DFT results

1. F5 Mn2 (space group C2/c): PBE+U ΔE$_{f}$ -2.77 eV atom⁻¹
2. Li2 S2 (space group I4/mcm): r2SCANh ΔE$_{f}$ -1.01 eV atom⁻¹
3. H1 Mg2 Rb1 Te2 (space group P4/mmm): r2SCAN+rVV10 ΔE$_{f}$ -0.91 eV atom⁻¹
4. CsNaWS4 (space group I-4): r2SCAN+rVV10 ΔE$_{f}$ -1.04 eV atom⁻¹
5. Rh2 S2 Te1 (space group Pbcn): DFT (r2SCAN) ΔE$_{f}$ -0.46 eV atom⁻¹
6. LiCo3FeS5 (space group P1): r2SCANh ΔE$_{f}$ -0.83 eV atom⁻¹
7. K2 Pt4 Si1 (space group I$\bar{4}$m2): DFT (r2SCAN) ΔE$_{f}$ -0.31 eV atom⁻¹
8. Cr4 O9 Sr5 (space group Immm): DFT (r2SCAN) ΔE$_{f}$ -2.58 eV atom⁻¹
9. TaMnSb2 (space group P-3m1): DFT (r2SCAN) ΔE$_{f}$ -0.07 eV atom⁻¹
10. AuBe5-type HfNi$_{5}$: DFT (r2SCAN) ΔE$_{f}$ -0.32 eV atom⁻¹
11. Br1 Fe1 H1 O1 (space group C2/m): r2SCAN+U+rVV10 ΔE$_{f}$ -1.14 eV atom⁻¹
12. Cu4 Eu1 O4 Sr1 (space group I$\bar{4}$m2): DFT (r2SCAN) ΔE$_{f}$ -1.51 eV atom⁻¹
13. Be2 Bi1 F7 (space group C2/m): DFT (r2SCAN) ΔE$_{f}$ -3.09 eV atom⁻¹
14. K1 Mn1 O4 (space group R$\bar{3}$m): DFT (r2SCAN) ΔE$_{f}$ -1.49 eV atom⁻¹ [observed: K1 Mn1 O4 (Pnma): formation enthalpy = -1.446 eV/atom (298.15 K)]
15. Mn1 Ni3 (space group I4/mmm): DFT (r2SCAN) ΔE$_{f}$ -0.13 eV atom⁻¹
16. C1 Dy3 Pb1 (space group Pm$\bar{3}$m): r2SCAN+rVV10 ΔE$_{f}$ -0.73 eV atom⁻¹